{"formula": "amorphous SiN (atomic ratio Si:N = 79:21, 2.633 g/cm3)", "xc": "r2SCAN+rVV10", "remark": "a learned potential made the glass", "Young's modulus of elasticity [GPa]": 144.586, "mean number of nearest neighbours": 3.804, "bond length (mean) [Å]": 2.148, "ΔE_form [eV per atom]": -0.138, "pressure (p) [GPa]": 2.620}
{"formula": "amorphous Si-B-O-N (cation ratio Si:B = 62:38, N/(N+O) = 0.3)", "xc": "r2SCAN with HSE06's shift", "remark": "a learned potential made the glass", "theoretical Tauc optical gap [eV]": 5.693, "refractive index n at λ = 633 nm": 1.616}
{"formula": "amorphous As–Se (38 at.% As and 62 at.% Se)", "xc": "r2SCAN+rVV10", "remark": "a learned potential made the glass; its conductivities tend to be high", "Cahill-Pohl minimum thermal conductivity at 300 K [W/mK]": 0.25, "Cahill-Pohl minimum thermal conductivity at high temperature [W/mK]": 0.25, "longitudinal sound velocity [km s⁻¹]": 2.12, "transverse sound speed c_T [km s⁻¹]": 1.10}
{"formula": "amorphous InZnGeSnOx (In:Zn:Ge:Sn = 35:25:21:19)", "xc": "r2SCAN+rVV10", "remark": "a learned potential made the glass", "phonon heat capacity C_v(100 K) in the harmonic approximation [J g⁻¹ K⁻¹]": 0.185, "phonon heat capacity C_v(150 K) in the harmonic approximation [J g⁻¹ K⁻¹]": 0.267, "phonon heat capacity C_v(200 K) in the harmonic approximation [J g⁻¹ K⁻¹]": 0.329, "phonon heat capacity C_v(250 K) in the harmonic approximation [J g⁻¹ K⁻¹]": 0.376, "phonon heat capacity C_v(300 K) in the harmonic approximation [J g⁻¹ K⁻¹]": 0.411, "phonon heat capacity C_v(400 K) in the harmonic approximation [J g⁻¹ K⁻¹]": 0.456}
{"formula": "Co–Y–P glass (71 at.% Co, 11 at.% Y and 18 at.% P)", "xc": "DFT (r2SCAN)", "remark": "a learned potential made the glass", "phonon heat capacity C_v(500 K) in the harmonic approximation [J g⁻¹ K⁻¹]": 0.421, "phonon heat capacity C_v(600 K) in the harmonic approximation [J g⁻¹ K⁻¹]": 0.426}
{"formula": "amorphous Si–Se (34 at.% Si and 66 at.% Se)", "xc": "r2SCAN+rVV10", "remark": "a learned potential made the glass; its conductivities tend to be high", "Cahill-Pohl minimum thermal conductivity at 300 K [W/mK]": 0.26, "Cahill-Pohl minimum thermal conductivity at high temperature [W/mK]": 0.26, "longitudinal sound velocity [km s⁻¹]": 2.23, "transverse sound speed c_T [km s⁻¹]": 1.25}
{"formula": "amorphous Sn-In-O (cation ratio Sn:In = 51:49)", "xc": "r2SCAN+rVV10", "remark": "a learned potential made the glass", "mean Born charge of In [e]": 3.35, "mean Born charge of O [e]": -2.11, "mean Born charge of Sn [e]": 4.03}
{"formula": "amorphous InGaZnO4", "case": "interstitial Au, mean over sites", "xc": "hybrid DFT (HSE06)", "remark": "this method failed its lab check; a learned potential made the glass", "U_eff (q = +2) [eV]": -0.50, "U_eff (q = +1) [eV]": 2.35, "U_eff (q = 0) [eV]": -1.06}
{"formula": "amorphous Zr-Hf-O-N (cation ratio Zr:Hf = 57:43, N/(N+O) = 0.35)", "xc": "r2SCAN with HSE06's shift", "remark": "a learned potential made the glass", "theoretical Tauc optical gap [eV]": 3.396, "refractive index n at λ = 633 nm": 2.441}
{"formula": "amorphous AlO (atomic ratio Al:O = 40:60)", "case": "iron dopant on an aluminum site", "xc": "hybrid DFT (HSE06)", "remark": "this method failed its lab check; a learned potential made the glass", "standard deviation of the (+1/0) charge transition level above the VBM across sites [eV]": 0.24, "standard deviation of the (0/-1) charge transition level above the VBM across sites [eV]": 0.33}
{"formula": "amorphous (Hf0.82Zr0.18)O2", "xc": "r2SCAN+rVV10", "remark": "a learned potential made the glass", "mean Born charge of Hf [e]": 5.03, "mean Born charge of O [e]": -2.52, "mean Born charge of Zr [e]": 5.11}
{"formula": "amorphous GeO (atomic ratio Ge:O = 33.3:66.7)", "case": "phosphorus dopant on a germanium site", "xc": "hybrid DFT (HSE06)", "remark": "this method failed its lab check; a learned potential made the glass; the carrier often lies away from the defect", "standard deviation of the (+1/0) charge transition level above the VBM across sites [eV]": 0.39, "standard deviation of the (0/-1) charge transition level above the VBM across sites [eV]": 0.45, "standard deviation of the (+1/-1) charge transition level above the VBM across sites [eV]": 0.38}